Compound  Symmetry  Method  min. optical phonon freq. at Γ (imag. as negative) [cm-1]  Average ε∞  Direction-averaged n(0)  Optical anisotropy Δn (ne − no)
Mg3ZnO4  P3m1  LDA  93.46  3.332  1.825  -0.017